Computed values

At the HSE06 on r²SCAN+rVV10 geometries level, a slab model of the orthorhombic Pca21 HfO₂ (111) surface (free-standing, 2 cation layers) (without surface passivation, polar axis along [001]) (remark: not checked against measurements; the k-mesh can miss a band edge) shows an ionization energy at the positive polar face of 7.11 eV, an ionization energy of the negative polar surface of 7.99 eV, an E_vac − E_CBM at the positive polar face of 1.84 eV, an electron affinity of the negative polar surface of 2.72 eV and a calculated Eg (counting any surface states) of 5.27 eV.

According to r²SCAN+rVV10, a slab model of the tetragonal ZrO₂ (101) surface (P42/nmc, free-standing, 5 cation layers) (both surfaces with 1 × (2 Cl in place of one O) per 45 Å² cell each, indexed to a 3.6 Å × 3.6 Å × 5.2 Å cell) (remark: not checked against measurements; the k-mesh can miss a band edge) has an ionisation potential averaged over the two faces of 7.85 eV, an electron affinity E_vac − EC (avg. of both sides) of 3.95 eV and a calculated Eg (counting any surface states) of 3.91 eV.

At the one-shot HSE06 on r²SCAN+rVV10 orbitals and geometries level, an M-phase (P21/c) Hf₀.₅Zr₀.₅O₂ (-111) film with 6 layers of metal ions and vacuum on both sides (Hf and Zr in alternate planes, bare, doped with 2 N for O and 1 O vacancy per 44 Å² cell, dopants in the middle layers) (remark: not checked against measurements; the k-mesh can miss a band edge) shows an E_vac − E_VBM at the surface with the higher E_vac of 7.67 eV, an E_vac − E_VBM at the surface with the lower E_vac of 7.40 eV, an electron affinity (EA) at the higher-vacuum-level face of 3.29 eV, a lower-vacuum-level-side electron affinity of 3.02 eV and a calculated Eg (counting any surface states) of 4.38 eV.